PBEsol run on In₂Cd₃Zn₂S₈ (space group No. 22) finished: hole mass (harmonic mean over directions) = 0.451 m_e, shear modulus (Hill average) = 20.34 GPa, Young's modulus (Hill average) = 53.77 GPa, highest zone-centre vibration of the computed cell = 321.4 cm⁻¹, energy of mixing from Zn5In2S8 and Cd5In2S8 in the I-4m2 structure = 6.393 meV/atom, Poisson's ratio (Hill average) = 0.322
mBJ run on Zn₃CaO₄ (space group No. 166) (remark: doubtful) finished: hole mass (harmonic mean over directions) = 1.131 m_e
r2SCAN run on Tl₂TeSeO₆F₂ (space group No. 6) finished: hole mass (harmonic mean over directions) = 1.397 m_e, highest zone-centre vibration of the computed cell = 815.8 cm⁻¹
r2SCAN run on In₂CsClBr₂ (space group No. 139) finished: hole mass (harmonic mean over directions) = 0.544 m_e
r²SCAN-L run on Cd₂MgBeSe₄ (space group No. 111) finished: hole mass (harmonic mean over directions) = 0.415 m_e
r²SCAN+D3(BJ) run on Lu₂B₂O₄SeS (space group No. 8) (remark: doubtful) finished: hole mass (harmonic mean over directions) = 0.739 m_e
mBJ run on ZnSrOS (space group No. 186) finished: hole mass (harmonic mean over directions) = 1.341 m_e
LDA run on PbSnSi₂O₈ (space group No. 12) finished: hole mass (harmonic mean over directions) = 1.390 m_e
PBEsol+D3(BJ) run on Be2SeTe (space group I-42d) finished: hole mass (harmonic mean over directions) = 0.399 m_e
vdW-DF-cx run on Au₂GeS₃ (space group No. 9) (remark: doubtful: the gap is so narrow that the bands may be inverted) finished: hole mass (harmonic mean over directions) = 0.377 m_e
PBEsol+U run on TiCa₄SiO₈ (space group No. 65) (remark: doubtful) finished: hole mass (harmonic mean over directions) = 1.314 m_e
PBEsol run on Ca₃BAsO₃ (space group No. 194) finished: hole mass (harmonic mean over directions) = 0.710 m_e, shear modulus (Hill average) = 45.94 GPa, Young's modulus (Hill average) = 112.5 GPa, elastic constant C11 = 161.1 GPa, elastic constant C12 = 43.11 GPa
vdW-DF-cx run on Na2La2SSe3 (space group P3m1) finished: hole mass (harmonic mean over directions) = 0.787 m_e
r²SCAN+D3(BJ) run on Ge₂S₃Se (space group No. 164) finished: hole mass (harmonic mean over directions) = 0.515 m_e
PBEsol run on ZrBa₂Li₂Se₃S₂ (space group No. 12) finished: hole mass (harmonic mean over directions) = 0.510 m_e, shear modulus (Hill average) = 23.65 GPa, Young's modulus (Hill average) = 59.74 GPa, highest zone-centre vibration of the computed cell = 419.9 cm⁻¹, Poisson's ratio (Hill average) = 0.263, longitudinal speed of sound in a polycrystal = 3.975 km/s
r2SCAN run on LuY₂AlO₆ (space group No. 156) finished: hole mass (harmonic mean over directions) = 1.059 m_e
PBEsol run on K3Na3H4F2 (space group Cm) finished: hole mass (harmonic mean over directions) = 4.845 m_e, shear modulus (Hill average) = 14.08 GPa, Young's modulus (Hill average) = 34.11 GPa, highest zone-centre vibration of the computed cell = 881.7 cm⁻¹, energy of mixing from K3H2F and Na3H2F in the P-3m1 structure = 42.73 meV/atom, Poisson's ratio (Hill average) = 0.211
r2SCAN run on Au2Ga2SeS3 (space group Cm) finished: hole mass (harmonic mean over directions) = 0.587 m_e, highest zone-centre vibration of the computed cell = 371.5 cm⁻¹, energy of mixing from AuGaSe2 and AuGaS2 in the I-42m structure = 1.449 meV/atom
PBEsol run on HfK₂H₆ (space group No. 189) finished: hole mass (harmonic mean over directions) = 2.561 m_e, shear modulus (Hill average) = 24.98 GPa, Young's modulus (Hill average) = 61.87 GPa, elastic constant C11 = 70.21 GPa, elastic constant C12 = 23.95 GPa
TASK run on In₂Ga₂BN₅ (space group No. 44) finished: hole mass (harmonic mean over directions) = 0.377 m_e
LDA run on GaInSTe (space group No. 6) finished: hole mass (harmonic mean over directions) = 0.673 m_e
TM run on BiLi₃S₄ (space group No. 121) finished: hole mass (harmonic mean over directions) = 0.668 m_e
LDA run on GaNa₂I₃ (space group No. 71) finished: hole mass (harmonic mean over directions) = 0.500 m_e
r2SCAN run on PtRaBr₆ (space group No. 166) finished: hole mass (harmonic mean over directions) = 1.320 m_e
PBEsol run on Sr₂HFCl₂ (space group No. 115) (remark: doubtful) finished: hole mass (harmonic mean over directions) = 1.769 m_e
r2SCAN run on LiScSTe (space group No. 166) finished: hole mass (harmonic mean over directions) = 1.033 m_e
rSCAN run on MgHg₃S₄ (space group No. 215) finished: hole mass (harmonic mean over directions) = 0.263 m_e
PBEsol run on Cs₂Mg₂PBi (space group No. 99) finished: hole mass (harmonic mean over directions) = 0.502 m_e, shear modulus (Hill average) = 14.30 GPa, Young's modulus (Hill average) = 34.40 GPa, elastic constant C11 = 51.11 GPa, elastic constant C12 = 6.12 GPa
TASK run on Zn₂CdRbKSe₄ (space group No. 8) (remark: doubtful) finished: hole mass (harmonic mean over directions) = 0.859 m_e
MS1 run on ZrAg₃NaSe₄ (space group No. 215) finished: hole mass (harmonic mean over directions) = 0.645 m_e
PBEsol run on K4AgCl5 (space group R-3m) finished: hole mass (harmonic mean over directions) = 2.123 m_e, shear modulus (Hill average) = 6.22 GPa, Young's modulus (Hill average) = 17.16 GPa, elastic constant C11 = 29.04 GPa, elastic constant C12 = 24.14 GPa
r²SCAN-L run on CaCs₂ClI₃ (space group No. 71) (remark: doubtful) finished: hole mass (harmonic mean over directions) = 1.653 m_e